Crystal & Symmetry & System & experiment & Functional & Result \\
\hline
AgI & Pmmn & - & AgI (phase not stated): formation enthalpy = -61.84 kJ/mol (298 K) & r2SCAN & ΔH$_{f}$ -0.29 eV/atom \\
calcite-type CdCO$_{3}$ & - & - & density = 4.96 g/cm³ (otavite, synthetic) & r2SCAN & calculated density 4.98 g cm⁻³; decomposition energy (negative if stable) -186 meV per atom; cohesive energy per atom 4.95 eV/atom \\
ScPdAs & P$\bar{6}$2m & compare: structure & - & LDA against the same structure & E − E$_{ref}$ (LDA, ref: lower-energy structure in the trial report) 15 meV per atom \\
LiEuGaF$_{6}$ & P312 & - & - & r²SCAN+rVV10 & V/N 13.1 Å³ per atom \\
CaCuPt$_{2}$O$_{6}$ & Cmmm & double counting: following, kelvin: 600 & - & PBEsol+DMFT at 600 K & magnetic-ion share of the DMFT DOS at the gap edge where that share is smaller (0 if gapless or if a wide band sets the gap) 6 % \\
GdNi$_{2}$RhB & P4/mmm & - & - & r2SCAN & ΔH$_{f}$ -0.48 eV/atom \\
Sm$_{3}$Fe$_{4}$ThO$_{12}$ & P1 & transition: Curie & - & r²SCAN+U linear response, Monte Carlo & Curie point from linear-response theory 428 K \\
CsAuTe & Cmcm & - & - & PBE & calculated band-gap energy 1.66 eV \\